## amorphous SiO2 surface bearing 4.1 OH groups per nm², TiCl4 adsorbed on a full inhibitor layer of acetic acid (bound by AcOH + OH* → C2H3O2* + H2O; 3.4 per nm²), 1.45 nm² cell
transition-state theory on ωB97M-V//r²SCAN+rVV10 results
remark: not checked against measurements; one patch of a glass that a learned potential made; the slab has a lower form; with estimated vibrations
Arrhenius activation energy of molecular desorption (250 °C): 0.86 eV
log10 of the rate constant of molecular desorption in s⁻¹ (150 °C): 7.4
log10 of the rate constant of molecular desorption in s⁻¹ (250 °C): 9.4
log10 of the rate constant of molecular desorption in s⁻¹ (350 °C): 10.7

## amorphous Si3N4 with 4.3 NH2 and 4.3 NH per nm², MoO2Cl2 adsorbed on a full inhibitor layer of benzenethiol (bound by PhSH + NH2* → C6H5S* + NH3; 3.4 per nm²), less one molecule per cell,, 1.16 nm² cell
transition-state theory on r²SCAN+rVV10 results
remark: not checked against measurements; one patch of a glass that a learned potential made; the slab has a lower form; with estimated vibrations
Arrhenius activation energy of molecular desorption (400 °C): 1.07 eV
log10 of the prefactor of molecular desorption in s⁻¹ (400 °C): 17.3
log10 of the rate constant of molecular desorption in s⁻¹ (250 °C): 6.9
log10 of the rate constant of molecular desorption in s⁻¹ (400 °C): 9.2
log10 of the rate constant of molecular desorption in s⁻¹ (550 °C): 10.7

## bare Ru(0001), tricarbonyl(trimethylenemethane)ruthenium adsorbed on a full inhibitor layer of thiophene (bound by thiophene → C4H4S*; 2.5 per nm²), 1.57 nm² cell
transition-state theory on rev-vdW-DF2//r²SCAN+rVV10 results
remark: not checked against measurements; with estimated vibrations
Arrhenius activation energy of molecular desorption (250 °C): 0.58 eV
log10 of the rate constant of molecular desorption in s⁻¹ (150 °C): 10.6
log10 of the rate constant of molecular desorption in s⁻¹ (250 °C): 11.9
log10 of the rate constant of molecular desorption in s⁻¹ (350 °C): 12.8

## amorphous Al2O3 surface bearing 7.2 OH groups per nm², tricarbonyl(cycloheptatriene)molybdenum adsorbed on a full inhibitor layer of acetic acid (bound by AcOH + OH* → C2H3O2* + H2O; 5.4 per nm²), less one molecule per cell,, 1.11 nm² cell
transition-state theory on rev-vdW-DF2//r²SCAN+rVV10 results
remark: not checked against measurements; one patch of a glass that a learned potential made; the reference layer relaxed to a lower form; the slab has a lower form; with estimated vibrations
Arrhenius activation energy of molecular desorption (250 °C): 0.62 eV
log10 of the rate constant of molecular desorption in s⁻¹ (150 °C): 10.5
log10 of the rate constant of molecular desorption in s⁻¹ (250 °C): 12.0
log10 of the rate constant of molecular desorption in s⁻¹ (350 °C): 12.9

## amorphous Si2N2O with 1.7 NH2, 3.4 OH and 3.4 NH per nm², (tert-butyl)phosphine adsorbed, 1.18 nm² cell
transition-state theory on rev-vdW-DF2//r²SCAN+rVV10 results
remark: not checked against measurements; one patch of a glass that a learned potential made; the slab has a lower form
Arrhenius activation energy of molecular desorption (250 °C): 0.37 eV
log10 of the rate constant of molecular desorption in s⁻¹ (150 °C): 11.7
log10 of the rate constant of molecular desorption in s⁻¹ (250 °C): 12.6

## clean C54-TiSi2(001) surface, MoCl5 adsorbed on a full inhibitor layer of (dimethylamino)trimethylsilane (bound by SiMe3(NMe2) → SiC3H9* + C2H6N*; 1.3 per nm²), 1.57 nm² cell
transition-state theory on optB88-vdW//r²SCAN+rVV10 results
remark: not checked against measurements; the slab has a lower form; with estimated vibrations
Arrhenius activation energy of molecular desorption (400 °C): 6.38 eV
log10 of the rate constant of molecular desorption in s⁻¹ (250 °C): -42.1
log10 of the rate constant of molecular desorption in s⁻¹ (400 °C): -28.4
log10 of the rate constant of molecular desorption in s⁻¹ (550 °C): -19.7

## hydroxylated monoclinic ZrO2(-111) with 4.5 bridging OH nm⁻², bis(ethylcyclopentadienyl)ruthenium adsorbed on a full inhibitor layer of ethanol (bound by EtOH + OH* → C2H5O* + H2O; 4.5 per nm²), 1.33 nm² cell
transition-state theory on HSE06-D3(BJ)//r²SCAN+rVV10 results
remark: not checked against measurements; with estimated vibrations
Arrhenius activation energy of molecular desorption (250 °C): 0.70 eV
log10 of the rate constant of molecular desorption in s⁻¹ (150 °C): 9.9
log10 of the rate constant of molecular desorption in s⁻¹ (250 °C): 11.5
log10 of the rate constant of molecular desorption in s⁻¹ (350 °C): 12.6

## Mo (110), bare, MoO2Cl2 adsorbed on a full inhibitor layer of methoxytrimethylsilane (bound by SiMe3(OMe) → SiC4H11O* + ½ H2; 2.6 per nm²), less one molecule per cell,, 1.54 nm² cell
transition-state theory on rev-vdW-DF2//r²SCAN+rVV10 results
remark: not checked against measurements; with estimated vibrations
Arrhenius activation energy of molecular desorption (400 °C): 4.91 eV
log10 of the rate constant of molecular desorption in s⁻¹ (250 °C): -29.1
log10 of the rate constant of molecular desorption in s⁻¹ (400 °C): -18.6
log10 of the rate constant of molecular desorption in s⁻¹ (550 °C): -11.9

## amorphous MoO3 with an OH density of 4.1 nm⁻², as a model of native Mo oxide, butanethiol adsorbed, 1.46 nm² cell
transition-state theory on HSE06-D3(BJ)//r²SCAN+rVV10 results
remark: not checked against measurements; one patch of a glass that a learned potential made
Arrhenius activation energy of molecular desorption (250 °C): 0.72 eV
log10 of the rate constant of molecular desorption in s⁻¹ (150 °C): 9.2
log10 of the rate constant of molecular desorption in s⁻¹ (250 °C): 10.8
log10 of the rate constant of molecular desorption in s⁻¹ (350 °C): 11.9
log10 of the rate constant of molecular desorption in s⁻¹ (450 °C): 12.7

## clean TiN(100), RuO4 adsorbed on a full inhibitor layer of CF3COOH (bound by CF3COOH → C2O2F3* + ½ H2; 5.6 per nm²), less one molecule per cell,, 1.78 nm² cell
transition-state theory on rev-vdW-DF2//r²SCAN+rVV10 results
remark: not checked against measurements; with estimated vibrations
Arrhenius activation energy of molecular desorption (250 °C): 3.31 eV
log10 of the rate constant of molecular desorption in s⁻¹ (150 °C): -21.7
log10 of the rate constant of molecular desorption in s⁻¹ (250 °C): -14.1
log10 of the rate constant of molecular desorption in s⁻¹ (350 °C): -9.0

## bare W(110), tetraisopropoxohafnium adsorbed on a full inhibitor layer of acetylacetone (enol) (bound by Hacac → C5H7O2* + ½ H2; 2.7 per nm²), less one molecule per cell,, 1.48 nm² cell
transition-state theory on optB88-vdW//r²SCAN+rVV10 results
remark: not checked against measurements; with estimated vibrations
Arrhenius activation energy of molecular desorption (250 °C): 1.47 eV
log10 of the rate constant of molecular desorption in s⁻¹ (150 °C): 5.1
log10 of the rate constant of molecular desorption in s⁻¹ (250 °C): 8.5
log10 of the rate constant of molecular desorption in s⁻¹ (350 °C): 10.7

## clean p(2×2)-reconstructed Si(100) surface with asymmetric dimers, SiCl4 adsorbed, 1.18 nm² cell
transition-state theory on rev-vdW-DF2//r²SCAN+rVV10 results
remark: this method missed its lab check on desorption
Arrhenius activation energy of molecular desorption (250 °C): 0.31 eV
log10 of the rate constant of molecular desorption in s⁻¹ (150 °C): 11.8
log10 of the rate constant of molecular desorption in s⁻¹ (250 °C): 12.6
log10 of the rate constant of molecular desorption in s⁻¹ (350 °C): 13.0

## amorphous HfO2 surface bearing 6.7 OH groups per nm², MoO2Cl2 adsorbed on a full inhibitor layer of acetylacetone (enol) (bound by Hacac + OH* → C5H7O2* + H2O; 3.3 per nm²), less one molecule per cell,, 1.19 nm² cell
transition-state theory on HSE06-D3(BJ)//r²SCAN+rVV10 results
remark: not checked against measurements; one patch of a glass that a learned potential made; with estimated vibrations
Arrhenius activation energy of molecular desorption (400 °C): 1.36 eV
log10 of the rate constant of molecular desorption in s⁻¹ (250 °C): 4.8
log10 of the rate constant of molecular desorption in s⁻¹ (400 °C): 7.7
log10 of the rate constant of molecular desorption in s⁻¹ (550 °C): 9.6

## Ir (111), bare, HfCl4 adsorbed, 1.02 nm² cell
transition-state theory on rev-vdW-DF2//r²SCAN+rVV10 results
remark: this method missed its lab check on desorption
Arrhenius activation energy of molecular desorption (250 °C): 1.63 eV
log10 of the rate constant of molecular desorption in s⁻¹ (150 °C): -1.9
log10 of the rate constant of molecular desorption in s⁻¹ (250 °C): 1.8
log10 of the rate constant of molecular desorption in s⁻¹ (350 °C): 4.3
log10 of the rate constant of molecular desorption in s⁻¹ (450 °C): 6.1

## amorphous TiO2 with 4.1 OH per nm², MoCl5 adsorbed on a full inhibitor layer of butylphosphonic acid (bound by BuPO3H2 + OH* → PC4H10O3* + H2O; 3.4 per nm²), less one molecule per cell,, 1.46 nm² cell
transition-state theory on rev-vdW-DF2//r²SCAN+rVV10 results
remark: not checked against measurements; one patch of a glass that a learned potential made; the reference layer relaxed to a lower form; with estimated vibrations
Arrhenius activation energy of molecular desorption (400 °C): 0.99 eV
log10 of the rate constant of molecular desorption in s⁻¹ (250 °C): 9.0
log10 of the rate constant of molecular desorption in s⁻¹ (400 °C): 11.1
log10 of the rate constant of molecular desorption in s⁻¹ (550 °C): 12.5

## AlN(0001) with a mixed 3:1 NH2:NH3 termination, one group on every top Al atom, RuO4 adsorbed, 1.00 nm² cell
transition-state theory on rev-vdW-DF2//r²SCAN+rVV10 results
remark: not checked against measurements; the polar slab has an unscreened field
Arrhenius activation energy of molecular desorption (250 °C): 0.29 eV
log10 of the rate constant of molecular desorption in s⁻¹ (150 °C): 11.6
log10 of the rate constant of molecular desorption in s⁻¹ (250 °C): 12.3
log10 of the rate constant of molecular desorption in s⁻¹ (350 °C): 12.8
log10 of the rate constant of molecular desorption in s⁻¹ (450 °C): 13.0